Mn2VTe4 (C2/m) by r²SCAN+SOC → magnetocrystalline anisotropy constant 0.98 MJ/m³, magnetocrystalline energy 0.37 meV per magnetic atom, magnetic anisotropy field H_K 3.4 T, hardness parameter κ 1.55, theoretical maximum energy product 103 kJ/m³
Ta3Fe8Ga (P3m1) by r²SCAN+SOC → magnetocrystalline anisotropy constant 1.62 MJ/m³, magnetocrystalline energy 0.20 meV per magnetic atom, magnetic anisotropy field H_K 3.5 T, hardness parameter κ 1.23, theoretical maximum energy product 269 kJ/m³
FePd9Bi2 (P4/mmm) by r²SCAN+SOC → magnetocrystalline anisotropy constant -0.17 MJ/m³, magnetocrystalline energy -0.21 meV per magnetic atom
Fe2CoNi8 (C2/m) by r²SCAN+SOC → magnetocrystalline anisotropy constant 0.078 MJ/m³, magnetocrystalline energy 0.0053 meV per magnetic atom, magnetic anisotropy field H_K 0.15 T, hardness parameter κ 0.23, theoretical maximum energy product 140 kJ/m³
YTaFe (P4/nmm) by r²SCAN+SOC → magnetocrystalline anisotropy constant -0.49 MJ/m³, magnetocrystalline energy -0.19 meV per magnetic atom
LaFe4Si4 (I4/m) by r²SCAN+SOC → magnetocrystalline anisotropy constant -0.22 MJ/m³, magnetocrystalline energy -0.046 meV per magnetic atom
Sr3Y2BiCu3FeO12 (Amm2) by r²SCAN+SOC → magnetocrystalline anisotropy constant 0.0057 MJ/m³, magnetocrystalline energy 0.0026 meV per magnetic atom
V4CrFe (P4/mmm) by r²SCAN+SOC → magnetocrystalline anisotropy constant -0.068 MJ/m³, magnetocrystalline energy -0.0080 meV per magnetic atom